* ScPt2In (space group #119): BEEF-vdW average DOS within approximately ±0.2 eV of the Fermi level 0.371 states/eV per atom, mean magnitude of the group velocity on the Fermi surface 5.898 10⁵ m/s
* Fe2Pt (space group #65): MACE-MPA-0 (machine-learned potential) formation energy from the elements -0.13 eV atom⁻¹
* In2BiPO8 (space group #71): PBEsol max. Γ phonon freq. (computed cell) 752.6 1/cm
* MgHg2ZnTe4 (space group #156), +1.12% shear strain between [11-20] and [0001]: RS-DDH computed E_g 0.75 eV
* MgCeSn (space group #139): HSE06 computed E_g 0.00 eV
* TaRu7 (space group #187): SevenNet-0 (machine-learned potential) Voigt–Reuss–Hill shear modulus 33.34 GPa, modulus of elasticity (Hill average) 96.18 GPa, C11 319.7 GPa, C12 270.7 GPa, C13 228.1 GPa, C33 420.8 GPa
* CaCuPtSi2 (space group #119): optB86b-vdW V/N 16.8 Å³/atom
* SiGe7 (space group #25): r2SCAN lowest zone-center optical phonon frequency (negative if imaginary) 80.49 1/cm, Tr(κ_L)/3 at room temperature 44.93 W/(m·K), average lattice thermal conductivity of the isotopically pure crystal at room temperature 50.72 W/(m·K)